First-principles data

titanium nitride, substitutional sodium impurity at the titanium site, 1/27 substitution
functional: r²SCAN
density of states within about 0.4 eV of the Fermi level: 0.381 states/eV per atom

SrNiO3 (Pnma)
functional: r²SCAN
density of states within about 0.4 eV of the Fermi level: 0.915 states/eV per atom

UPtGa5 (P4/mmm), Al substituting for Ga (12-fold site), 20% Al
functional: GGA-PBEsol
remark: not the ground state
density of states within about 0.4 eV of the Fermi level: 0.980 states/eV per atom
spin polarisation near the Fermi level: 32.98 %
net spin moment of the cell: 0.715 μB
largest spin moment on one atom: 0.678 μB

Cu1 In1 (#194)
functional: N12
remark: doubtful
density of states within about 0.4 eV of the Fermi level: 0.383 states/eV per atom

Y8Ge5Te (I-4)
functional: SOGGA
density of states within about 0.4 eV of the Fermi level: 0.684 states/eV per atom

BaIrGa2 (P63/mmc)
functional: HSE
density of states within about 0.4 eV of the Fermi level: 0.518 states/eV per atom

HfAuAg (I4mm)
functional: GGA-PBEsol
density of states within about 0.4 eV of the Fermi level: 0.463 states/eV per atom

Pt3 Se7 Ta1 Te1 (#6)
functional: vdW-DF3-opt2
density of states within about 0.4 eV of the Fermi level: 0.376 states/eV per atom

Cr1 Ir3 (#194)
functional: r2SCAN+rVV10
density of states within about 0.4 eV of the Fermi level: 0.725 states/eV per atom
spin polarisation near the Fermi level: 36.63 %
largest spin moment on one atom: 1.978 μB

B3 Nb1 (#15)
functional: HSE
density of states within about 0.4 eV of the Fermi level: 0.192 states/eV per atom

Al4 Cu1 Ti1 (#139), substitutional germanium impurity at the aluminum site, 25% Ge-doped
functional: r2SCAN-L
density of states within about 0.4 eV of the Fermi level: 0.493 states/eV per atom

Al4 Co2 Pt1 Ru1 (#166), neutral antisite aluminum on the platinum sublattice, periodic cell with 32 atoms
functional: r2SCAN+rVV10
density of states within about 0.4 eV of the Fermi level: 0.370 states/eV per atom

Al5 Nb1 Ru6 (#71)
functional: HSE
density of states within about 0.4 eV of the Fermi level: 0.468 states/eV per atom

SrCa2YPt (P4/mmm), neutral Ca-on-Y antisite, 30-atom cell
functional: HISS
density of states within about 0.4 eV of the Fermi level: 0.645 states/eV per atom

Al4 Si1 Sr2 Zn3 (#115), neutral zinc interstitial, periodic cell with 30 atoms
functional: GGA-PBEsol
density of states within about 0.4 eV of the Fermi level: 0.313 states/eV per atom

Y6As5S (C2/m), Gd substituting for Y (site 2 of 2), 1 in 18
functional: HSE
density of states within about 0.4 eV of the Fermi level: 0.142 states/eV per atom
spin polarisation near the Fermi level: 0.95 %
net spin moment of the cell: 7.063 μB
largest spin moment on one atom: 7.063 μB

Rb2NiBr4Cl2 (I4/mmm)
functional: GGA-PBEsol
density of states within about 0.4 eV of the Fermi level: 0.300 states/eV per atom

C2 N3 Ti4 V1 (#160), substitutional arsenic impurity at the nitrogen site (site 3 of 3), 1/12 substitution
functional: GGA-PBEsol
density of states within about 0.4 eV of the Fermi level: 0.371 states/eV per atom

Mo3SnS6Se2 (P3m1)
functional: r²SCAN
density of states within about 0.4 eV of the Fermi level: 0.056 states/eV per atom

Ca3 Ga3 Ge2 Pd1 (#157), substitutional aluminum impurity at the germanium site, 1/6 substitution
functional: GGA-PBEsol
density of states within about 0.4 eV of the Fermi level: 0.387 states/eV per atom

As1 Sn4 Te7 (#164), substitutional phosphorus impurity at the tellurium site (site 4 of 4), 1/21 substitution
functional: optB88-vdW
density of states within about 0.4 eV of the Fermi level: 0.450 states/eV per atom

N4 Sc2 Zr3 (#164)
functional: GGA-PBEsol
density of states within about 0.4 eV of the Fermi level: 0.386 states/eV per atom

A15 Ta$_{3}$Au (#223), substitutional bismuth impurity at the tantalum site, 1/24 substitution
functional: SG4
density of states within about 0.4 eV of the Fermi level: 0.973 states/eV per atom

Cs2NbClI5 (I4mm), neutral Cl vacancy, 36-atom cell
functional: r2SCAN+SOC
density of states within about 0.4 eV of the Fermi level: 0.786 states/eV per atom